Simulation summary

crystal  system  method  remark  result
amorphous Al2O3 with a surface OH density of 7.2 nm⁻²  C atom (in C3H9Si; bonded to 3 H and Si; one of 3 alike) of reacted SiMe3Cl (split into C3H9Si (on O) and Cl (with no bond to the surface)), coverage 0.90 per nm²  HSE06 ΔSCF on r2SCAN+rVV10 geometries  its lab check passed, but had no case like this; one small patch, and a learned potential made the glass; the surface is metastable, as it has a lower form; other products may be lower  core-level C 1s binding energy (from the vacuum level of the adsorbate-free surface, calibrated to one measured line) 289.19 eV
Ru(0001) slab with an ordered (2×2) overlayer of O adatoms in threefold hcp positions (¼ monolayer)  C atom (bonded to H, N and 2 C; one of 2 alike) of intact adsorbed SiH3(NiPr2), coverage 0.99 per nm²  RPBE ΔSCF on r2SCAN+rVV10 geometries  its lab check passed, but had no case like this; at best metastable, as a reacted form is lower; the hole is probably overscreened in this small cell  core-level C 1s binding energy (from the Fermi level, calibrated to one measured line) 285.77 eV
amorphous SiO2 with a surface OH density of 4.1 nm⁻²  C atom (bonded to 3 H and N; one of 8 alike) of intact adsorbed Zr(NMe2)4, coverage 0.69 per nm²  r2SCAN ΔSCF on r2SCAN+rVV10 geometries  its lab check passed, but had no case like this; one small patch, and a learned potential made the glass; the surface is metastable, as it has a lower form; at best metastable, as a reacted form is lower  core-level C 1s binding energy (from the vacuum level of the adsorbate-free surface, calibrated to one measured line) 290.72 eV
CoSi2(111) (bare, Si-Co-Si termination)  C atom (in CH3; bonded to 3 H, and to Si of the surface) of reacted AlMe2(OiPr) (split into C4H10AlO (on Co and Si) and CH3 (on Si)), coverage 0.91 per nm²  RPBE ΔSCF on r2SCAN+rVV10 geometries  its lab check passed, but had no case like this; other products may be lower  core-level C 1s binding energy (from the Fermi level, calibrated to one measured line) 283.49 eV
O-covered Mo(110) (0.50 ML, threefold sites, 2×1)  C atom (in C6H18HfN3; bonded to 3 H and N; one of 6 alike) of reacted Hf(NMe2)4 (split into C6H18HfN3 (on Mo and O) and C2H6N (on Mo)), coverage 0.89 per nm²  r2SCAN ΔSCF on r2SCAN+rVV10 geometries  its lab check passed, but had no case like this; other products may be lower  core-level C 1s binding energy (from the Fermi level, calibrated to one measured line) 285.24 eV
gaseous isocyanic acid (HNCO)  C atom (bonded to O and N), isolated molecule  RPBE ΔSCF on r2SCAN+rVV10 geometries  -  core-level C 1s binding energy (from the vacuum level, calibrated to one measured line) 295.47 eV; core-level C 1s binding-energy shift (relative to C bonded to 4 H in gaseous CH4) 4.63 eV
bare monoclinic HfO2(-111)  C atom (bonded to H and 2 C; one of 3 alike) of intact adsorbed pyridine, coverage 0.76 per nm²  PBEsol ΔSCF on r2SCAN+rVV10 geometries  its lab check passed, but had no case like this  core-level C 1s binding energy (from the vacuum level of the adsorbate-free surface, calibrated to one measured line) 290.93 eV
bare TiN(100)  C atom (bonded to 3 C, and to Ti of the surface) of intact adsorbed benzaldehyde, coverage 0.86 per nm²  RPBE ΔSCF on r2SCAN+rVV10 geometries  its lab check passed, but had no case like this  core-level C 1s binding energy (from the Fermi level, calibrated to one measured line) 284.99 eV